compound  symmetry  system  theory  result
rhombohedral Na₂Ta₄O₁₁(101̄4) surface  R3̄c, #167  top layer 2 O, then Ta₂O, from the bulk band edges  DFT (r2SCAN)  electron affinity 3.8 eV
monoclinic Sc₂Cu₂Zn₃(201̄) surface  C2/m, #12  top layer half a plane of Sc, then Sc and, on the other side, top layer half a plane of Sc, then Zn  DFT (r2SCAN)  mean surface energy 1.53 J/m²; mean tensile surface stress averaged over directions 1.1 N/m
monoclinic Tb₄Fe₃B₆(100) surface  C2/m, #12  top layer Fe, then 2 B  DFT (r2SCAN)  work function 3.6 eV
triclinic IrP₃O₉(011̄) surface  P1̄, #2  top layer O, then P  DFT (r2SCAN)  outer atoms move out from slab middle (O) -0.04 Å
tetragonal ordered Mg₀.₇₅Cd₀.₂₅Te(100) surface  P4̄m2, #115  top layer MgCdTe₂, then Mg₂Te₂, from the bulk band edges  r2SCAN+rVV10  ionization potential 6.0 eV
zircon-type hafnium silicate  -  Fe hopping between interstitial positions, 3+ charge state, unpaired electrons: 5  hybrid DFT (HSE06)  migration barrier (along [0 0 1]) 0.41 eV
rhombohedral BaNi₄O₈(011̄2) surface  R3̄m, #166  top layer O, then O and 2 Ni, from the bulk band edges  DFT (r2SCAN)  electron affinity 6.0 eV
diamond (carbon)  -  (Sn_C–Hᵢ) defect complex  hybrid DFT (HSE06)  transition level above valence band (+1/0) 2.84 eV; transition level below conduction band (+1/0) 2.47 eV; transition level above valence band (0/-1) 3.77 eV; transition level below conduction band (0/-1) 1.54 eV